Compound & Space group & System & Method & Remark & Result & measured \\
\hline
CaTiO3 & P4mm & - & GGA-PBE & - & lowest q = 0 optical phonon frequency ν_opt (minus sign if imaginary) 139.4 cm-1; average high-frequency dielectric constant 4.814; isotropically averaged refractive index n(λ → ∞) 2.194; n_e − n_o -0.162 & CaTiO3 (Pnma): electronic permittivity 6 (300 K), refractive index 2.35 (average over directions); CaTiO3 (perovskite, orthorhombic, Pnma): size of the birefringence 0.002 (single crystal, at 589 nm) \\
FeCrSi2 & P21 & - & SevenNet-l3i5 (machine-learned potential) & - & mean atomic volume 11.6 Å³/atom & - \\
Sr₂ZrGeO₆ & C2/m & - & GGA-PBE & - & enthalpy of formation -2.77 eV per atom & - \\
manganese selenide & Pmc2₁ & uniaxially strained by -3% along [100] & DFT-LDA & - & largest local magnetic moment (spin contribution) 3.710 μ_B; E_strained − E_unstrained 2.589 meV per atom; axial stress under uniaxial loading (tensile positive) -1.215 GPa & - \\
CuNiAl & Pmmm & - & GGA-PBEsol & - & mean atomic volume 13.9 Å³/atom & - \\
beta-tin(II) telluride & - & - & GGA-PBEsol & - & bulk modulus B_0 48 GPa & bulk modulus 44.7 GPa (cubic, single crystal, 150 K, from single-crystal elastic constants) \\
gold germanide Au₃Ge & Fm3̄m & under 15 GPa pressure & GGA-PBEsol & - & density of electronic states g(E) within roughly 0.2 eV on either side of the Fermi level 0.167 states/eV per atom; average v_F 12.45 10⁵ m/s & - \\
silver aluminum telluride & R3̄m & - & PET-MAD-S 1.6 (machine-learned potential) & - & elastic stiffness c44 18.79 GPa & - \\
CoAg & P63/mmc & - & GGA-PBEsol & without LO-TO splitting & highest-frequency Γ mode without LO–TO splitting 233 cm-1 & - \\
tungsten molybdenum oxide W₂MoO₉ & Cmmm & +0.8% equibiaxial strain in (100) & MACE-MPA-0 (machine-learned potential) & - & E_strained − E_unstrained 2.571 meV per atom; mean biaxial stress (tension positive) 3.248 GPa & - \\
CdZnSi₂O₆ & R3 & uniaxially strained by +1% along [11̄00] & CHGNet 0.3.0 (machine-learned potential) & - & E_strained − E_unstrained 0.755 meV per atom; axial stress under uniaxial loading (tensile positive) 2.227 GPa & - \\
indium gallium selenide InGaSe₂ & R3m & - & PBE+D3(BJ) & - & electron effective mass m* 0.07 mₑ & - \\
Li3Ag3Sn2 & R3m & +1% uniaxial strain along [1-100], other dimensions held & GGA-PBE & - & density of electronic states g(E) within roughly 0.2 eV on either side of the Fermi level 0.262 states/eV per atom; E_strained − E_unstrained 0.425 meV per atom; axial stress under uniaxial loading (tensile positive) 0.916 GPa & - \\
Li-Pb-Sn compound Li₂PbSn & P4/mmm & uniaxially strained by +3% along [110] & MACE-MPA-0 (machine-learned potential) & - & lowest q = 0 optical phonon frequency ν_opt (minus sign if imaginary) -28.57 cm-1 & - \\
sodium lithium nickel oxide NaLiNi₄O₆ & P3̄m1 & - & r2SCAN meta-GGA & - & theoretical band gap 0.00 eV & - \\
NaLiTaVO₆ & R3 & +2.4% biaxial strain in (112̄0), no Poisson relaxation & GGA-PBE & doubtful & electron effective mass m* 1.88 mₑ & - \\
Hg-Zn compound HgZn & P4/mmm & - & PET-MAD-S 1.6 (machine-learned potential) & - & lowest q = 0 optical phonon frequency ν_opt (minus sign if imaginary) 54.04 cm-1 & - \\
MoWSb2 & P-3m1 & on the lattice of CrWSb2 & GGA-PBEsol & - & theoretical band gap 0.00 eV & - \\
cadmium chloride & R3̄m & +1.5% [11̄00]/[0001] shear strain & r2SCAN+D3(BJ) & - & lowest q = 0 optical phonon frequency ν_opt (minus sign if imaginary) 135.5 cm-1 & - \\
Mn-Fe-Pd-Ni compound MnFePdNi₅ & Amm2 & - & PET-OMat-S (machine-learned potential) & - & enthalpy of formation -0.10 eV per atom & - \\
Ti₃Co₃Ge₂Si & P6̄2m & +0.5% equibiaxial strain in (0001) & MACE-MPA-0 (machine-learned potential) & - & mean atomic volume 13.5 Å³/atom & - \\
InBN₂ & Pmm2 & - & rev-vdW-DF2 & - & mean atomic volume 12.5 Å³/atom & - \\
NbSiC2 & P3m1 & - & MACE-MPA-0 (machine-learned potential) & - & elastic stiffness c44 41.78 GPa & - \\
B3 aluminum antimonide & - & uniaxially strained by -1% along [111] & GGA-PBEsol & - & reciprocal of the direction-averaged inverse hole effective mass 0.177 mₑ; E_strained − E_unstrained 0.851 meV per atom; axial stress under uniaxial loading (tensile positive) -0.900 GPa & unstrained AlSb (F-43m): hole mass 0.4 m_e \\
ScAlP2 & P3m1 & - & PET-OMat-S (machine-learned potential) & without LO-TO splitting & highest-frequency Γ mode without LO–TO splitting 377 cm-1 & - \\
Sr2CaF6 & Immm & +1.2% biaxial strain in the (001) plane & r2SCAN0 & - & theoretical lowest direct band-gap energy E_dir 10.31 eV & - \\
cadmium fluoride & - & freestanding sheet, uniaxial strain ε_xx = +0.8%, x ∥ shortest lattice vector & r2SCAN meta-GGA & - & EA 4.55 eV & - \\
rock salt hafnium carbide & Fm3̄m & +1% biaxial strain in (110), no Poisson relaxation & GGA-PBEsol & - & density of electronic states g(E) within roughly 0.2 eV on either side of the Fermi level 0.144 states/eV per atom; mean biaxial stress (tension positive) 5.999 GPa & - \\
BaFI & P4/nmm & fixed BaFBr cell & HSE06@PBE & - & theoretical lowest direct band-gap energy E_dir 4.370 eV & - \\
ReSSe & - & freestanding sheet & r2SCAN meta-GGA & - & density of electronic states g(E) within roughly 0.2 eV on either side of the Fermi level 0.550 states/eV per atom & - \\
aluminum niobate & Cmmm & uniaxially strained by +1% along [001] & SevenNet-l3i5 (machine-learned potential) & without LO-TO splitting & highest-frequency Γ mode without LO–TO splitting 771 cm-1 & - \\
CsAuC₂N₂ & R3̄ & - & SevenNet-0 (machine-learned potential) & - & shear modulus (VRH average) 4.49 GPa; polycrystalline Young's modulus (Hill) 11.94 GPa; elastic stiffness c11 17.23 GPa; elastic stiffness c12 6.84 GPa; elastic stiffness c13 8.56 GPa; elastic stiffness c33 25.94 GPa & - \\